Hf4TaC5 [R-3m] / r2SCAN / ρλ product along the least favorable axis: 20.9 ×10⁻¹⁶ Ω m²
YGeTe4 [Cmc21, #36] / r2SCAN+rVV10 / ρλ product along the least favorable axis: 323 ×10⁻¹⁶ Ω m²
Mg2Al3Sn [R-3m] / r2SCAN / ρλ product along the least favorable axis: 10.4 ×10⁻¹⁶ Ω m²
ZrPd3In2 [P4/mmm, #123] / r2SCAN / ρλ product along the least favorable axis: 53.0 ×10⁻¹⁶ Ω m²
CaZn11Si [C2/m, #12] / r2SCAN / ρλ product along the least favorable axis: 19.6 ×10⁻¹⁶ Ω m²
ordered CuSe0.5S1.5 [Pm, #6] / r2SCAN / ρλ product along the least favorable axis: 16.1 ×10⁻¹⁶ Ω m²
Sc5Ga2Sb2 [Cmce, #64] / r2SCAN / ρλ product along the least favorable axis: 130 ×10⁻¹⁶ Ω m² / transport spin polarization: 68 %
Ca2GaSi3 [Imm2, #44] / r2SCAN / ρλ product along the least favorable axis: 27.4 ×10⁻¹⁶ Ω m²
Ba2Pd4Sb3P [P-4m2] / r2SCAN / ρλ product along the least favorable axis: 95.3 ×10⁻¹⁶ Ω m²
YZrNi8B2 [P6/mmm, #191] / r2SCAN / ρλ product along the least favorable axis: 22.0 ×10⁻¹⁶ Ω m²
TiW3Fe8 [P3m1, #156] / r2SCAN / ρλ product along the least favorable axis: 24.7 ×10⁻¹⁶ Ω m² / transport spin polarization: -35 %
Cu2SbTe [P-6m2, #187] / r2SCAN / ρλ product along the least favorable axis: 10.3 ×10⁻¹⁶ Ω m²
Sc3Ir2PdAl3 [P-62m] / r2SCAN / ρλ product along the least favorable axis: 35.5 ×10⁻¹⁶ Ω m²
ThCoSiC [P4/nmm, #129] / r2SCAN / ρλ product along the least favorable axis: 21.4 ×10⁻¹⁶ Ω m²
SrPtSn2 [Cmcm, #63] / r2SCAN / ρλ product along the least favorable axis: 28.9 ×10⁻¹⁶ Ω m²
Cu3RuO6 [R-3, #148] / r2SCAN+U / ρλ product along the least favorable axis: 182 ×10⁻¹⁶ Ω m² / transport spin polarization: -100 %
YTiAs [I4/mmm, #139] / r2SCAN / ρλ product along the least favorable axis: 41.6 ×10⁻¹⁶ Ω m²
Ti4MoCu [P4/mmm, #123] / r2SCAN / ρλ product along the least favorable axis: 17.6 ×10⁻¹⁶ Ω m² / transport spin polarization: -1 %
Y2AgGa2 [C2/m, #12] / r2SCAN / ρλ product along the least favorable axis: 46.9 ×10⁻¹⁶ Ω m²
Nb2MoSb [Ama2, #40] / r2SCAN / ρλ product along the least favorable axis: 15.7 ×10⁻¹⁶ Ω m²
Hf3Rh4Si4 [Immm, #71] / r2SCAN / ρλ product along the least favorable axis: 29.7 ×10⁻¹⁶ Ω m²
Dy3Rh3Ga8 [Immm, #71] / r2SCAN / ρλ product along the least favorable axis: 30.0 ×10⁻¹⁶ Ω m²
Ca6Au3Zn [P21/m, #11] / r2SCAN / ρλ product along the least favorable axis: 41.4 ×10⁻¹⁶ Ω m²
Y3RhGe3 [C2/m, #12] / r2SCAN / ρλ product along the least favorable axis: 36.3 ×10⁻¹⁶ Ω m²